HSE06 on r2SCAN geometries predicts that a Zn atom (bonded to 5 O; 2.83 Å from the defect) at an O vacancy (charge +2; the missing O was bonded to 1 In, 1 Ga and 1 Zn; nearest metals Zn at 2.3 Å, Zn at 2.8 Å, Ga at 3.0 Å, Ga at 3.0 Å and In at 3.2 Å) in amorphous InGaZnO4 (cooled at 3 K/ps) (remark: such values missed their lab check; a learned potential made the glass) has a C_Q(⁶⁷Zn) of 11.9 MHz.
r²SCAN gives a Zn atom (bonded to 4 O; 3.51 Å from the defect) at an O vacancy (charge +2; the missing O was bonded to 2 Ga and 1 Zn; nearest metals Ga at 1.8 Å, Zn at 2.0 Å, Ga at 2.7 Å, Zn at 3.0 Å and Zn at 3.5 Å) in a-InGaZnO (In:Ga:Zn = 1:3:6) (remark: such values missed their lab check; a learned potential made the glass; includes a lasting rearrangement of the glass) a C_Q(⁶⁷Zn) of 28.3 MHz and a quadrupole asymmetry parameter η of 0.65.
r²SCAN gives a Zn atom (bonded to 4 O; 3.99 Å from the defect) at an O vacancy holding two H (charge 0; as two H on metals; the missing O was bonded to 3 In and 1 Zn; nearest metals In at 2.1 Å, Zn at 2.1 Å, In at 2.2 Å, In at 2.6 Å and Zn at 2.9 Å) in amorphous In-Zn oxide (In:Zn = 1:3) (remark: such values missed their lab check; a learned potential made the glass) a C_Q(⁶⁷Zn) of -11.2 MHz and a quadrupole asymmetry parameter η of 0.53.
HSE06 on r2SCAN geometries gives a Zn atom (bonded to 3 O; to 4 O without the defect; 2.57 Å from the defect) at an O vacancy holding two H (charge 0; as two H on metals; the missing O was bonded to 1 In and 3 Zn; nearest metals Zn at 1.8 Å, In at 2.1 Å, Zn at 2.1 Å, Zn at 2.6 Å and Zn at 3.5 Å) in a-InGaZnO (In:Ga:Zn = 1:1:2) (remark: such values missed their lab check; a learned potential made the glass) a C_Q(⁶⁷Zn) of 49.2 MHz.
r²SCAN gives a Zn atom (with a share of the trapped electrons; neighbours O at 2.00, 2.24 and 2.26 Å; H at 1.67 Å; nearest metal Zn at 2.46 Å; 1.67 Å from the defect) at an O vacancy holding one H (charge -1; as H on metal; the missing O was bonded to 1 In and 3 Zn; nearest metals Zn at 1.6 Å, Zn at 1.8 Å, In at 2.0 Å, Zn at 2.2 Å and Zn at 3.1 Å) in a-InGaZnO (In:Ga:Zn = 5:1:6) (remark: such values missed their lab check; a learned potential made the glass; it may ionize in a larger cell; metals trap two of the electrons, and in HSE06 such forms are almost never as stable as charge +1) a C_Q(⁶⁷Zn) of 9.9 MHz and a quadrupole asymmetry parameter η of 0.41.